We ran r2SCAN+U on MgFeF6 (space group P-1) and found that its one-dimensional r.m.s. amplitude of vibration of magnesium atoms at 0 K is 0.054 angstrom, its one-dimensional r.m.s. amplitude of vibration of iron atoms at 0 K is 0.040 angstrom and its one-dimensional r.m.s. amplitude of vibration of fluorine atoms at 0 K is 0.066 angstrom.

We ran r2SCAN on NiPdGe (space group P4/nmm) and found that its thermal pressure coefficient along the a axis at 300 K is 6.1 MPa/K, its ∂Pb/∂T at constant strain at 300 K is 6.1 MPa/K and its c-axis thermal pressure coefficient at 300 K is 6.8 MPa/K.

When p-type conduction in GaAl3N4 (space group Cm) is calculated with PBEsol on HSE06 bands + spin-orbit coupling, the drift mobility at 300 K is 65 cm²/Vs, the μw (300 K) is 160 cm²/Vs, the diffusivity D (T = 300 K) is 1.7 cm²/s, the τm(300 K) is 45 fs, the percentage of resistivity due to acoustic-phonon scattering, rounded to the nearest 5 percent is 40 and the conductivity effective mass at 300 K is 1.2 m₀.

When MoO2 (space group R3m) (absolute temperature 300 K) is calculated with r2SCAN+U+rVV10, the 50% quantile of the κL-weighted phonon frequency distribution for a 100 nm grain size is 170 cm^-1 and the 90% quantile of the κL-weighted phonon frequency distribution for a 100 nm grain size is 307 cm^-1.

When SrInAlTe4 (space group P4/nbm) (absolute temperature 600 K) is calculated with r2SCAN+rVV10, the κL is 0.89 W/(m·K), the κL (isotopically pure) is 0.90 W/(m·K), the lattice thermal conductivity κL for 100 nm grains is 0.71 W/(m·K), the lattice component of thermal diffusivity is 0.76 mm²/s, the CV/V is 1.18 MJ/(m³ K) and the mode-heat-capacity-weighted average anharmonic linewidth as a percentage of frequency is 3.6.

We ran r2SCAN + spin-orbit coupling on p-type conduction in CdO (space group P6_3mc) (remark: The undoped crystal's own electrons and holes change the coefficient by 10 μV/K or more up to 10¹⁹ per cm³ at 300 K, up to 10²⁰ at 600 K and up to 10²⁰ at 900 K, and the second set's often at heavier doping and lower temperature too. Those values, of which some even have their sign reversed, hang on the gap, and on giving electrons and holes the same relaxation time. r2SCAN usually makes a gap too narrow. HSE06 gives these bands a gap of 1.03 eV) and found that its Seebeck coefficient at 600 K and a carrier concentration of 1e+18 cm⁻³ is -102 μV/K, its Seebeck coefficient at 600 K and a carrier concentration of 1e+19 cm⁻³ is -55 μV/K, its Seebeck coefficient at 600 K and a carrier concentration of 1e+20 cm⁻³ is 269 μV/K and its Seebeck coefficient at 600 K and a carrier concentration of 1e+21 cm⁻³ is 167 μV/K.

We ran r2SCAN on La2CuS4 (space group P2_1/c) and found that its electronic contribution to the dielectric constant is 7.61, its ionic permittivity is 15.0, its refractive index is 2.76, its optical birefringence is 0.060, its sub-bandgap reflectance is 0.219 and its αe is 25.5 Å³ per formula unit.

When Ca2(BO3)Cl (space group P2_1/c) (absolute temperature 600 K) is calculated with r2SCAN, the 50% quantile of the κL-weighted phonon frequency distribution for a 100 nm grain size is 76 cm^-1 and the 90% quantile of the κL-weighted phonon frequency distribution for a 100 nm grain size is 199 cm^-1.